Computed values

## InTe, free-standing 2D crystal, bilayer, 180° twist, Te on top of Te
RPBE+D3(BJ) results
VBM depth below vacuum: 5.14 eV

## Sb2Se2Te, free-standing 2D crystal, bilayer, 180° twist, Se on top of Te
HSE06 hybrid DFT results
VBM depth below vacuum: 5.53 eV